Calculated properties

Task: estimate the hybrid DFT (HSE06) result for a defect pair of substitutional Ca on the Hf site and substitutional W on the Hf site (Ca_Hf–W_Hf) in monoclinic hafnium oxide (P21/c, monoclinic) (charge +1, spin 1/2, about C1 symmetry, nucleus: Hf with 7 O at 2.04 to 2.20 Å, 2.09 Å from the atom with the most spin) (remark: this charge is never the stable one; the isotropic part lacks core polarization).
Answer: ¹⁷⁷Hf Fermi contact hyperfine interaction -21.6 MHz and axial part (A∥ − A_iso)/2 of the ¹⁷⁷Hf hyperfine tensor -0.80 MHz